Formula, System, Method, Remark, (+2/+1) charge transition level above the VBM of 4H-SiC [eV], (+1/0) charge transition level above the VBM of 4H-SiC [eV]
interstitial C near the interface of SiO2 on the polar faces of 4H-SiC (model 3), "1.5 Å into the 4H-SiC from interface 1, the Si face, (0001), of 4H-SiC against SiO2, bonded to 2 C + 1 Si at charge +2, bonded to 1 C + 3 Si at charge -2", r2SCAN, one site in one model; the defect moves or rebonds away from this site; its depth differs with its charge; the same calculation in HSE06 missed its lab check, 0.03, 0.80